| Formula | Space group | Case | Theory | Calculated bandgap [eV] |
|---|---|---|---|---|
| Al1 Mn2 Si1 | I4/mmm | ISPIN = 1 | LDA | 0.00 |